Computed values

When cubic PbSn3Se4 (space group Pm-3m, No. 221) is calculated with r²SCAN (remark: doubtful: it includes the strain energy of another functional's geometry), the PbSe–SnSe mixing energy (Fm-3m endmembers as reference) is 6.899 meV/atom.
We ran AM05 on cubic Pb3SnSe4 (space group Pm-3m, No. 221) and found that its PbSe–SnSe mixing energy (Fm-3m endmembers as reference) is 5.605 meV/atom.